Simulation summary

crystal  symmetry  method  volume [Å^3/atom]
CsZnP  #187  PBEsol  27.3